DFT results

Crystal	Symmetry	System	Method	Result
Ca-Ag-Zn compound Ca$_{3}$Ag$_{2}$Zn	C2/m	-	HSE06	average DOS within approximately ±0.4 eV of the Fermi level 0.635 states/eV per atom
Sc4RuPd3	P4/mmm	Ir substituting for Ru, 1 in 4	PBEsol	ΔE$_{sub}$ -0.82 eV